Computed values

At the r2SCAN+rVV10 level, AgMnBr4 (P21/c) shows a total magnetic moment per atom of 0.67 Bohr magnetons per atom.
At the r²SCAN level, Mo12CrSi23 (P1) shows a ρ of 6.37 g/cm3, an E_hull (compound itself excluded from the hull) of 55 meV/atom, a cohesive energy (E_coh) of 5.36 eV atom⁻¹ and an electronic DOS g(EF) of 0.26 per eV per atom.
According to HSE06, In5As3S3 (Cm) has a theoretical electronic band gap of 1.44 eV.
At the r2SCAN+rVV10 level, LiI·H2O (Pmma) shows a ρ of 3.32 g/cm3, an E_hull (compound itself excluded from the hull) of -5 meV/atom and a cohesive energy (E_coh) of 3.34 eV atom⁻¹. Measurements on LiI(H2O) (phase not stated) find a density of 3.13 g/cm³.
According to r²SCAN, TiV2C(010) (Cmcm) has a surface formation energy of 2.72 J/m2.
At the HSE06 level, Al31ReO48 (R3) shows a theoretical electronic band gap of 2.19 eV.
According to r2SCAN+rVV10, MgCdO2 (R-3m) has an energy separation to the next conduction band at the CBM of 4.76 eV, a minimum energy spacing between the highest and second-highest valence bands near the band edge of 0.00 eV, a lowest hole effective mass in any crystal direction of 0.77 mₑ, a hole effective mass in the heaviest direction of 2.08 mₑ, a depth of the highest opposite-spin valence state below the valence band maximum of 0.00 eV and a splitting between the top two valence bands at the VBM of 1.25 eV.
According to r2SCAN+rVV10, Ag2Te2Se(111) (R-3m) has a WF of 4.98 eV.